First-principles data

Calculations on a ruthenium atom occupying a silicon lattice site in 4H-SiC (P6_3mc) (site 2b, first coordination shell 4 × C, average site–C distance 1.89 Å) with DD-RSH-CAM yield a lowest thermodynamically stable charge state of -1 e.